First-principles data

Crystal & Space group & Case & experiment & Functional & Result \\
\hline
FeCoNi$_{2}$ & R3m & - & - & DFT (PBE) & N(E) within ~0.2 eV of E$_{F}$ 1.155 states/eV per atom; spin polarization near E$_{F}$ -73.00 %; maximum local spin moment 2.751 μB \\
HfTaNb2N4 & P3m1 & - & - & DFT (PBEsol) & N(E) within ~0.2 eV of E$_{F}$ 0.183 states/eV per atom \\
Ta$_{2}$ZnSn & Pmmm & +1.6% biaxial strain in (001), no Poisson relaxation & - & DFT (PBE) & N(E) within ~0.2 eV of E$_{F}$ 0.552 states/eV per atom; strain energy 9.640 meV atom⁻¹; ⟨σ$_{∥}$⟩ (tension positive) 5.235 GPa \\
Ta$_{4}$C & Pm-3m & - & - & LAK & N(E) within ~0.2 eV of E$_{F}$ 0.750 states/eV per atom \\
HfNb$_{2}$N$_{3}$ & P-3m1 & - & - & DFT (PBEsol) & N(E) within ~0.2 eV of E$_{F}$ 0.452 states/eV per atom \\
ThAs$_{2}$ & P4/nmm & - & - & r2SCAN meta-GGA & N(E) within ~0.2 eV of E$_{F}$ 0.320 states/eV per atom \\
ordered W$_{0.5}$Mo$_{0.5}$N & P-3m1 & - & - & rSCAN & N(E) within ~0.2 eV of E$_{F}$ 0.432 states/eV per atom; ⟨v$_{F}$⟩ 7.528 10⁵ m/s \\
K2TaBiS6 & P4/mmm & - & - & DFT (PBEsol) & N(E) within ~0.2 eV of E$_{F}$ 0.499 states/eV per atom \\
AgZn & Fd-3m & - & - & DFT (PBEsol) & N(E) within ~0.2 eV of E$_{F}$ 0.244 states/eV per atom; ⟨v$_{F}$⟩ 14.26 10⁵ m/s \\
Ta & Im-3m & - & shear modulus = 69 GPa (0 K), Young's modulus = 186 GPa (bulk), C11 = 265 GPa (bcc, single crystal, 300 K, ultrasonic wave velocity), C12 = 157 GPa (bcc, single crystal, 300 K, adiabatic) & DFT (PBEsol) & N(E) within ~0.2 eV of E$_{F}$ 1.300 states/eV per atom; ⟨v$_{F}$⟩ 6.164 10⁵ m/s; G$_{VRH}$ 73.63 GPa; VRH Young's modulus 197.5 GPa; elastic stiffness c11 286.9 GPa; elastic stiffness c12 167.3 GPa \\
Sr$_{2}$TiNbO$_{6}$ & P4/mmm & +0.8% uniaxial strain parallel to [110] & - & DFT (PBEsol) & N(E) within ~0.2 eV of E$_{F}$ 0.191 states/eV per atom; strain energy 0.534 meV atom⁻¹; σ (uniaxial, tension positive) 1.929 GPa \\
NbSnS$_{4}$ & - & atomically thin sheet & - & BLYP & N(E) within ~0.2 eV of E$_{F}$ 0.477 states/eV per atom \\